binary-encounter-Bethe (BEB) theory on G0W0 levels//ωB97X-D3(BJ) predicts that gaseous 4-MeC6H4NH2 (name: 4-methylaniline) (remark: this method missed its lab check) has a peak total electron-impact ionization cross section of 20.1 Å². binary-encounter-Bethe (BEB) theory on Hartree-Fock orbitals with an ωB97M-V threshold gives gaseous MgBr (name: magnesium monobromide) (remark: this method missed its lab check) a peak total electron-impact ionization cross section of 7.92 Å².